NbW2Mo4 [Fmmm], (110) surface, 3.9 Å film
functional: DFT-r2SCAN
average nearest-neighbor distance ⟨d_NN⟩: 2.458 Å
slab thickness between the outermost nuclei: 2.353 Å
minimum nearest-neighbour distance: 2.291 Å

Rh3Ni2 [I4/mmm], Pd substituting for Rh (next to 4 Ni and 8 Rh), 1 in 15
functional: DFT-HSE06
electronic DOS in a window of about ±0.4 eV centered on the Fermi energy: 0.927 states/eV per atom

ScAs [P63/mmc], Mg substituting for Sc, 1 in 16
functional: DFT-r2SCAN
unit cell dimension a: 3.868 Å
unit cell dimension c: 12.92 Å
mean dopant–neighbour distance over the 6 closest atoms: 2.779 Å
relative change in mean atomic volume: 0.076 %

Ta₃Nb₄C₇ [#166], substitutional phosphorus on the carbon site (site 2 of 4), with 4.76% phosphorus
functional: optB88-vdW
electronic DOS in a window of about ±0.4 eV centered on the Fermi energy: 0.350 states/eV per atom

Ca2MgO3 [Immm]
functional: rigid-ion Morse (force field)
volume per atom: 12.3 Å³ per atom

Pb₄SnSe₂Te₃ [#107], (100) surface, slab thickness = 6.7 Å
functional: HSEsol
ionization energy: 4.54 eV

Ag5Ga4 [I4/mmm]
functional: DFT-r2SCAN
ΔE_f: 0.09 eV atom⁻¹

MgZrZn2 [Fm-3m], (110) surface, 16.1 Å film
functional: DFT-r2SCAN
electron work function: 4.32 eV

Fe₂Ni₇ [#162], (0001) surface, slab thickness = 6.0 Å
functional: r2SCAN+rVV10
total magnetic moment per atom: 1.29 μB per atom

LaIrGe₂Si [#107]
functional: vdW-DF2
electronic DOS in a window of about ±0.2 eV centered on the Fermi energy: 0.338 states/eV per atom

EuGa₄ [#139], (100) surface, slab thickness = 6.5 Å
functional: DFT-PBEsol
remark: doubtful
electronic DOS in a window of about ±0.2 eV centered on the Fermi energy: 1.085 states/eV per atom
spin polarisation near the Fermi level: 47.80 %

MgTi₂FeIr₂Ga₂ [#115]
functional: PBEsol+DMFT
largest persistent d-electron local moment in the paramagnet: 1.038 μB
max. instantaneous d moment: 1.929 μB

Sc2Co3In [P63/mmc]
functional: DFT-r2SCAN
electronic DOS in a window of about ±0.4 eV centered on the Fermi energy: 0.629 states/eV per atom
spin polarisation near the Fermi level: -21.48 %
max. atomic spin moment m_s: 1.776 μB

LaAuCu4 [F-43m], Cd substituting for Au, 1 in 4
functional: DFT-r2SCAN
unit cell dimension a: 7.263 Å
mean dopant–neighbour distance over the 16 closest atoms: 3.045 Å
relative change in mean atomic volume: 1.032 %

ScZrNi2 [Fm-3m], (110) surface, 8.9 Å film
functional: GAM
γ_surf: 1.67 J/m^2

Ni2PtI9 [P3]
functional: MACE-MPA-0 (machine-learned potential)
ΔE_f: -0.16 eV atom⁻¹